{"formula": "the reaction Mo((CH3)3CN)2Cl2* + Zn* → Mo((CH3)3CN)2Cl* + ZnCl* on Mo(110) precovered with 14.3 Zn per nm²", "case": "1.75 nm² cell", "xc": "optB88-vdW//rev-vdW-DF2", "remark": "the same calculation in rev-vdW-DF2 missed its lab check on clean surfaces' barriers; the clean surface was searched harder than the layer", "transition-state destabilisation relative to the clean surface, both energies referenced to the gas (positive = less stable) [eV]": 4.01}
{"formula": "step in which adsorbed Cu(dmap)2 gives adsorbed Cu(CH₃N(CH₃)CH₂CH(CH₂)O)(dmap) and adsorbed H on Al-terminated θ-CuAl₂(001) precovered by 3.8 CH₃ per square nanometre", "case": "1.83 nm² cell, dmap: 1-dimethylamino-2-propoxide", "xc": "RPBE//rev-vdW-DF2", "remark": "the surface itself rearranges; the layer rearranges into a higher form than its reference, and a lower one may exist; a pose with a barely broken bond is lower; an adsorbed state may be short-lived; the search may have missed a lower arrangement of the layer", "activation barrier relative to the adsorbed reactant [eV]": 1.61}
{"formula": "bare Ir(111)", "case": "ordered monolayer of the phosphonic acid C11H25O3P (R-PO(OH)2 → RPO3H* + ½ H2, R = undecyl), 3.93 molecules per nm², 1 per cell", "xc": "BEEF-vdW on rev-vdW-DF2 geometries", "remark": "not checked against measurements", "work function Φ of the uncoated substrate [eV]": 5.71}
{"formula": "HBr adsorbed on OH-terminated amorphous Ta₂O₅ (4.7 OH nm⁻²)", "case": "undissociated, 0.79 molecules/nm²", "xc": "HSE06-D3//r2SCAN+rVV10", "remark": "not checked against measurements; one small patch, and a learned potential made the glass; the surface is metastable, as it has a lower form; at best metastable, as a reacted form is lower in r2SCAN+rVV10", "binding energy to the surface (negative if bound) [eV]": -0.54}
{"formula": "the reaction Rh(acac)3* → Rh(CH3C(O)CHC(CH2)O)(acac)2* + H* on Rh(100)", "case": "acac: acetylacetonate", "xc": "harmonic transition-state theory on RPBE//rev-vdW-DF2", "remark": "the reactant is unbound in this method, so this means little", "base-10 logarithm of the forward reaction rate constant in s⁻¹ at 200 °C": 9.0, "base-10 logarithm of the forward reaction rate constant in s⁻¹ at 300 °C": 9.7, "base-10 logarithm of the forward reaction rate constant in s⁻¹ at 400 °C": 10.2}
{"formula": "Ge (germanium)", "case": "point defect Coᵢ, at the measured lattice, charge +1, spin 1, about Td symmetry, nucleus: Ge with 4 Ge at 2.45 to 2.49 Å and 1 Co at 2.53 Å, 2.53 Å from the atom with the most spin, mean of 4 alike", "xc": "r2SCAN on HSE06 geometries", "remark": "the isotropic part lacks core polarization", "isotropic ⁷³Ge hyperfine constant [MHz]": -2.74, "b(⁷³Ge) (hyperfine tensor with A∥ = a + 2b) [MHz]": 0.62}
{"formula": "bare amorphous Al2O3", "case": "surface Al atom (bonded to 4 O, and to P of the adsorbate; 1.2 Å below the adsorbate-free surface's top heavy atom) beside intact adsorbed PH3, coverage 0.90 per nm²", "xc": "r2SCAN ΔSCF on r2SCAN+rVV10 geometries", "remark": "its lab check passed, but had no case like this; one small patch, and a learned potential made the glass; its calibration, in a metal, may not carry over", "EB(Al 2p3/2) (adsorbate-free surface E_vac = 0, calibrated to one experimental line) [eV]": 80.22}
{"formula": "atomic fluorine (one atom) on a free-standing pristine two-layer sheet of hexagonal SiO₂", "xc": "r2SCAN+rVV10", "remark": "barely checked against measurements", "binding energy at the most stable site (relative to the free atom, positive if bound) [eV]": 1.03, "E_ads(½ F₂) at the deepest site [eV]": -0.18}
{"formula": "reaction N2* → 2 N* on Al/Cu-terminated η2-CuAl(001) (axes b < c < a)", "xc": "harmonic transition-state theory on rev-vdW-DF2", "remark": "this method missed its lab check on barriers", "base-10 logarithm of the forward reaction rate constant in s⁻¹ at 200 °C": -4.7, "base-10 logarithm of the forward reaction rate constant in s⁻¹ at 300 °C": -1.9, "base-10 logarithm of the forward reaction rate constant in s⁻¹ at 400 °C": 0.1, "log10 of the backward rate constant in site⁻¹ s⁻¹ at 300 °C and unit coverages": -6.4, "log10 of the reactive sticking coefficient at 300 °C": -15.2}
{"formula": "amorphous In-Ga-O with In:Ga = 3:1", "case": "Ga atom (bonded to 6 O; 3.71 Å from the defect) at interstitial H (charge -1; as H on metal; nearest metals In at 1.8 Å, In at 1.9 Å, In at 3.0 Å, In at 3.1 Å and In at 3.1 Å)", "xc": "HSE06 on r2SCAN geometries", "remark": "such values missed their lab check; a learned potential made the glass; usually not the lowest form at this charge", "NQCC C_Q for Ga-71 [MHz]": -28.1}
{"formula": "two-step (AB) thermal ALD of Pt on single-crystal Pt(111), A = PtF₆, B = SiH(CH₃)₃", "case": "doses: 10 Pa for 2 s then 100 Pa for 10 s, with 5 s purges", "xc": "a mean-field microkinetic model on RPBE//rev-vdW-DF2 (worse than guessing on published processes)", "remark": "this model missed its lab check; saturation is unsure, as dense layers rebuild the surface; no growth of Pt, with solid C favoured; that may be false, as this functional puts deposition too far uphill", "net per-cycle Pt growth at 200 °C [atoms/nm²]": 0.00, "net per-cycle Pt growth at 300 °C [atoms/nm²]": 0.00, "net per-cycle Pt growth at 400 °C [atoms/nm²]": 0.00}
{"formula": "GaN (gallium nitride)", "case": "As_N–Be_Ga complex, charge 0, spin 1/2, about Cs symmetry, nucleus: Ga with 3 N at 1.92 to 1.94 Å and 1 As at 2.30 Å, 2.3 Å from the atom with the most spin, mean of 2 alike", "xc": "DD-PBE0 on HSE06 geometries", "remark": "the isotropic part lacks core polarization", "Fermi contact term for ⁶⁹Ga [MHz]": -31.3, "anisotropic part (A∥ − a_iso)/2 of the ⁶⁹Ga hyperfine interaction [MHz]": 5.52}